{"compound": "zinc-blende silicon carbide", "system": "V(C)–H(i), 3C polytype, charge +3, nearly C3v symmetry, atom: the defect's H, with 2 Si as neighbours", "method": "HSE06 at r²SCAN's lattice", "remark": "the H fills the vacancy", "largest wavenumber from the one-atom partial Hessian (rest of the lattice frozen) [cm-1]": 875}
{"compound": "carbon", "space_group": "Fd-3m", "system": "Sn(C)–H(i), charge +1, nearly C3v symmetry, atom: the defect's H, with 1 C as neighbours", "method": "r2SCAN", "largest wavenumber from the one-atom partial Hessian (rest of the lattice frozen) [cm-1]": 3216, "Einstein wavenumber along the intermediate principal axis (all other atoms fixed) [cm-1]": 1351, "single-atom vibrational frequency in the softest direction with all other atoms frozen [cm-1]": 1301}
{"compound": "aluminum nitride", "system": "Si(Al)–V(N), charge 0, C3v symmetry, atom: the defect's Si, with 3 N as neighbours", "method": "HSE06 at r²SCAN's lattice", "largest wavenumber from the one-atom partial Hessian (rest of the lattice frozen) [cm-1]": 446}
{"compound": "HfO2", "space_group": "Pca21", "system": "Mg on Hf's site next to Si on Hf's site, charge -2, C1 symmetry, atom: the defect's Si, with 5 O as neighbours", "method": "r2SCAN", "remark": "the structure may be metastable in r2SCAN", "largest wavenumber from the one-atom partial Hessian (rest of the lattice frozen) [cm-1]": 581, "Einstein wavenumber along the intermediate principal axis (all other atoms fixed) [cm-1]": 483, "single-atom vibrational frequency in the softest direction with all other atoms frozen [cm-1]": 449}
{"compound": "alpha-aluminum oxide", "system": "Si(Al)–Zn(Al), charge +1, C1 symmetry, atom: the defect's Si, with 6 O as neighbours", "method": "r2SCAN", "remark": "a nearby empty level may soften the modes too much", "largest wavenumber from the one-atom partial Hessian (rest of the lattice frozen) [cm-1]": 554, "Einstein wavenumber along the intermediate principal axis (all other atoms fixed) [cm-1]": 521, "single-atom vibrational frequency in the softest direction with all other atoms frozen [cm-1]": 496}